sapphire (alumina), Ga–vacancy defect pair (GaAl–VAl), charge state 0, total spin 3/2, approximate point group C1 | r²SCAN on HSE06 geometries (remark: a state with opposed spins is lower; the ground state is unsure) | total spin-up minus spin-down population of the Al atoms -0.04 electrons | total spin-up minus spin-down population of the Ga atoms -0.01 electrons | total spin-up minus spin-down population of the O atoms 3.04 electrons
wurtzite AlN (space group P63mc), Ta on Al's site, charge -1, spin 3/2, about Cs symmetry | DD-PBE0 on HSE06 geometries (remark: sensitive to the k-mesh) | total spin-up minus spin-down population of the Al atoms 0.61 electrons | total spin-up minus spin-down population of the N atoms 0.75 electrons | total spin-up minus spin-down population of the Ta atoms 1.64 electrons
C (space group Fd-3m), Al on C's site next to O on C's site, charge 0, spin 1/2, about Cs symmetry | PBEsol on HSE06 geometries | total spin-up minus spin-down population of the Al atoms 0.01 electrons | total spin-up minus spin-down population of the C atoms 0.90 electrons | total spin-up minus spin-down population of the O atoms 0.09 electrons
HfZrO4 (space group Pc), Al on Zr's site next to W on Hf's site, polar orthorhombic phase, Hf and Zr in alternate (001) planes, charge 0, spin 1/2, about C1 symmetry | DD-PBE0 on HSE06 geometries | total spin-up minus spin-down population of the Al atoms 0.00 electrons | total spin-up minus spin-down population of the Hf atoms 0.02 electrons | total spin-up minus spin-down population of the O atoms 0.21 electrons | total spin-up minus spin-down population of the W atoms 0.74 electrons | total spin-up minus spin-down population of the Zr atoms 0.02 electrons
hafnon (hafnium silicate), Al–F defect pair (AlSi–FO), q = -1, S = 1/2, approximate Cs symmetry | PBEsol on HSE06 geometries (remark: this charge is never the stable one) | total spin-up minus spin-down population of the Al atoms 0.00 electrons | total spin-up minus spin-down population of the F atoms 0.03 electrons | total spin-up minus spin-down population of the Hf atoms 0.70 electrons | total spin-up minus spin-down population of the O atoms 0.23 electrons | total spin-up minus spin-down population of the Si atoms 0.04 electrons